In experiments on unstrained SnO2 (P42/mnm), the electron mass is 0.3 m_e (density-of-states). Within DFT (PBEsol), stannic oxide in #87 (on the lattice of PbO2) is found to have an electron effective mass m* of 0.27 mₑ.